Calculated properties

Formula	Symmetry	Case	Functional	Result
NbVW	P-3m1	+5.4% shear deformation between [0001] and [1-100]	r2SCAN+SOC	D(E) averaged from about 0.2 eV below to about 0.2 eV above E_F 1.056 states/eV per atom; total energy per atom referenced to zero strain 7.803 meV atom⁻¹; shear stress component 3.315 GPa
WCu2Al	P4mm	-	DFT-LDA	D(E) averaged from about 0.2 eV below to about 0.2 eV above E_F 0.363 states/eV per atom; average Fermi velocity 5.402 10⁵ m/s
ZrPd5As	P4/mmm	-	AM05	D(E) averaged from about 0.2 eV below to about 0.2 eV above E_F 0.364 states/eV per atom
YRhAuCu	Pmmm	cell parameters taken from YRhAuAg	hybrid DFT (HSE06)	D(E) averaged from about 0.2 eV below to about 0.2 eV above E_F 0.108 states/eV per atom
Rb2WOCl5	I4mm	+0.75% uniaxial strain along [001]	DFT (PBEsol)	D(E) averaged from about 0.2 eV below to about 0.2 eV above E_F 0.410 states/eV per atom; total energy per atom referenced to zero strain 0.052 meV atom⁻¹; σ (uniaxial, tension positive) 0.113 GPa
BaMgAlSn2	I-4m2	+0.75% shear strain between [001] and [100]	hybrid DFT (HSE06)	D(E) averaged from about 0.2 eV below to about 0.2 eV above E_F 0.387 states/eV per atom; total energy per atom referenced to zero strain 0.095 meV atom⁻¹; shear stress component 0.142 GPa
TiV2CN2	Cm	-	AM05	D(E) averaged from about 0.2 eV below to about 0.2 eV above E_F 0.736 states/eV per atom
L12 PtPd3	-	-1% equibiaxial strain in (001)	optB86b-vdW	D(E) averaged from about 0.2 eV below to about 0.2 eV above E_F 1.906 states/eV per atom; total energy per atom referenced to zero strain 1.847 meV atom⁻¹; direction-averaged in-plane stress σ_ip (positive for tension) -1.998 GPa